Computed values

r²SCAN run on LiTi2V2O6 (C2/m, #12) finished: magnetic moment per atom = 0.00 μ_B/atom
r²SCAN run on MnAsO4·H2O (C2/c, #15) finished: magnetic moment per atom = 0.00 μ_B/atom
r²SCAN run on CeIr5Si2 (Immm, #71) finished: magnetic moment per atom = 0.04 μ_B/atom
r²SCAN run on ZrGeTe4 (Cmc21) finished: magnetic moment per atom = 0.00 μ_B/atom
GGA-PBE run on SrGeB2O6 (P1, #1) finished: magnetic moment per atom = 0.00 μ_B/atom
r2SCAN+rVV10 run on LaGd(NH2)6 (R-3, #148) (remark: the magnetic order is undecided) finished: magnetic moment per atom = 0.35 μ_B/atom
r²SCAN run on thallium lead iodide (Cmcm, #63) finished: magnetic moment per atom = 0.00 μ_B/atom
GGA-PBEsol run on Li2VSiO5 (P4/nmm) finished: magnetic moment per atom = 0.00 μ_B/atom